Simulation summary

formula; system; theory; remark; log₁₀ of the uptake selectivity ratio, oxidized Cu over SiO2, at 400 °C
model Cu native oxide (Cu2O(100), [μ-OH] = 5.6 nm⁻²) vs. a-SiO2 ([OH] = 4.1 nm⁻²); "initial uptake of MoCl5 after the inhibitor aniline (100 Pa; a layer with a one-molecule gap in each cell wherever it stays), 10 Pa precursor partial pressure"; transition-state theory on rev-vdW-DF2//r2SCAN+rVV10 (no better than guessing on published processes); "this method missed its lab check on sticking probabilities; first steps on ideal surfaces, not a film's selectivity; one patch of a glass that a learned potential made; the slab has a lower form; this approach missed its lab check on selectivity; uptake on SiO2 may be too low; uptake on oxidised Cu is rough"; -0.7